| compound | symmetry | functional | mean Cr-site bond distance (CN = 5) [angstrom] |
|---|---|---|---|
| WCr3O12 | Pm | rVV10 | 1.825 |
| CrMo₃O₁₂ | Pm, #6 | rVV10 | 1.849 |